Calculated properties

We ran PET-OMAD-S (machine-learned potential) on an In dopant on a Ga site in GaCoY (P31m) (site fraction 1/9) and found that its substitutional energy is 0.5 eV.
When a Sr dopant on a U site in ReUB3 (P63/mmc) (site fraction 1/6) is calculated with HSE, the substitutional energy is 3.8 eV.
We ran optB88-vdW on F substituting for O (site 3 of 3) in Rb2LiAsO4 (Cmc21) (1 in 24) (remark: doubtful: it includes the strain energy of another functional's geometry) and found that its substitutional energy is -0.4 eV.
When a Ca dopant on a Sr site in MoCoSr2O6 (I4/m) (site fraction 1/6) is calculated with GGA-PBEsol (remark: not the ground state), the substitutional energy is 0.3 eV.
We ran PET-OMat-S (machine-learned potential) on a Sb dopant on a Ti site in delta′-dititanium nitride (site fraction 1/20) and found that its substitutional energy is 4.0 eV.
We ran r²SCAN on a Co dopant on a Cu site in CuRh2 (P-3m1) (site fraction 1/9) and found that its substitutional energy is 0.3 eV.
We ran PET-OMAD-S (machine-learned potential) on a Bi dopant on an As site (next to 1 Al and 3 Ga) in ordered Ga0.625Al0.375As (P-4m2) (site fraction 1/32) and found that its substitutional energy is 1.2 eV.
When a Ga dopant on a Pt site in In3Pt2 (P-3m1) (site fraction 1/12) is calculated with optB88-vdW (remark: doubtful: it includes the strain energy of another functional's geometry), the substitutional energy is 1.8 eV.
When a Bi dopant on a Hf site in HfScN2 (P4/mmm) (site fraction 1/8) is calculated with MACE-MPA-0 (machine-learned potential), the substitutional energy is 7.8 eV.
When a Na dopant on a Ba site in MgBaTe2O7 (Ama2) (site fraction 1/4) is calculated with HSE (remark: doubtful: it includes the strain energy of another functional's geometry), the substitutional energy is 6.3 eV.
We ran r2SCAN+D3(BJ) on a Sn dopant on an In site in InAuMg (F-43m) (site fraction 1/16) (remark: doubtful) and found that its substitutional energy is -0.1 eV.
We ran PET-OMat-S (machine-learned potential) on Pt substituting for Ru in Ru3Rh (P63/mmc) (1 in 18) and found that its substitutional energy is 0.1 eV.
When Nb substituting for Si in Ta2Si (I4/mcm) (1 in 8) is calculated with GGA-PBEsol, the substitutional energy is 4.0 eV.
We ran r2SCAN+rVV10 on Sb substituting for Fe in FeGe2 (I4/mcm) (1 in 8) (remark: doubtful: it includes the strain energy of another functional's geometry) and found that its substitutional energy is 2.9 eV.
We ran r²SCAN on a Sn dopant on a Fe site in W2FeLiO8 (C2/c) (site fraction 1/4) (remark: not the ground state; doubtful: two programs disagree under PBEsol) and found that its substitutional energy is -0.3 eV.
We ran r²SCAN on Sb substituting for Te (next to 1 Be and 3 Zn) in Be2HgZnTe4 (P3m1) (1 in 16) and found that its substitutional energy is 1.3 eV.